{"formula": "Na-doped Cu2O (10^16 cm⁻³) grown at 1100 °C with an anion share of 1", "xc": "VASP (PBEsol)", "E_A − E_V [eV]": 0.145}
{"formula": "GeO2 grown in a hydrogen ambient (10^0 bar, 950 °C, anion share 1) with In at a doping level of 10^15 cm⁻³ and given a post-growth anneal at 950 °C", "xc": "Our DFT code (r2SCAN)", "remark": "hydrogen from H2 or its compound with the anion, whichever gives it the lower chemical potential", "E_A − E_V [eV]": 0.112}
{"formula": "4H-SiC crystal grown at 1850 °C (anion share 1) with Al incorporated at 10^19.5 cm⁻³", "xc": "HSE06 with charged-cell correction", "E_A − E_V [eV]": 0.213}
{"formula": "GaN grown in a hydrogen ambient (10^0 bar, 1400 °C, anion share 1) with Mg at a doping level of 10^15 cm⁻³ and given a post-growth anneal at 1400 °C", "xc": "VASP (PBEsol)", "remark": "hydrogen from H2 or its compound with the anion, whichever gives it the lower chemical potential", "E_A − E_V [eV]": 0.218}
{"formula": "CuScO2 grown in a hydrogen ambient (10^−2 bar, 1100 °C, anion share 1, Cu share 0.5) with Sr at a doping level of 10^20.7 cm⁻³ and given a post-growth anneal at 400 °C", "xc": "Our DFT code (r2SCAN)", "remark": "hydrogen from H2 or its compound with the anion, whichever gives it the lower chemical potential", "E_A − E_V [eV]": 0.256}